Calculated properties

| compound | space group | system | method | remark | result |
|---|---|---|---|---|---|
| monoclinic zirconia | P2<sub>1</sub>/c | nearest-neighbor Y<sub>Zr</sub>–N<sub>O</sub> pair, charge +1, spin 1/2, on the O site with 3 Zr at a mean 2.09 Å, about C1 symmetry, nucleus: Zr with 7 O at 2.07 to 2.32 Å, 3.19 Å from the atom with the most spin | PBEsol on HSE06 geometries | the isotropic part lacks core polarization | b(⁹¹Zr) (axial hf coupling, A∥ = a + 2b) -2.26 MHz |
| alpha-quartz germanium dioxide | P3<sub>1</sub>21 | nearest-neighbor H<sub>i</sub>–Al<sub>Ge</sub> pair, global-minimum configuration found for each charge state | HSEsol | not checked against measurements | ε(+/0) − E<sub>v</sub> 0.59 eV; d(E<sub>T</sub> − E<sub>V</sub>)/dp, +1/0 level 27 meV/GPa; linear pressure coefficient of E<sub>CBM</sub> − ε(+1/0) 17 meV/GPa |